{"compound": "Be2B3P7O24", "space_group": "No. 81", "method": "r2SCAN+rVV10", "calculated min. direct gap [eV]": 7.12}
{"compound": "ScVN2", "space_group": "P63/mmc", "method": "r2SCAN+rVV10", "calculated band gap [eV]": 0.00}
{"compound": "RhPd3Be4", "space_group": "No. 229", "method": "r²SCAN", "electron-phonon resistivity at 300 K [μΩ cm]": 4.5}
{"compound": "elpasolite CLYB", "method": "r2SCAN+rVV10", "highest zone-centre vibrational wavenumber excluding the longitudinal-optical (LO) shift [cm^-1]": 228, "wavenumber of the most intense Raman band in the 120–400 cm⁻¹ region [cm^-1]": 183, "scattering efficiency S of the strongest band at Raman shifts from 120 to 400 cm⁻¹ [10⁻⁹ per cm and steradian]": 66.3, "total Raman efficiency S_tot in the 120–400 cm⁻¹ window without LO lines [10⁻⁹ per cm and steradian]": 73.0, "fraction of the full spectrum's integrated Raman intensity due to the strongest line from 120 to 400 cm⁻¹ [%]": 26}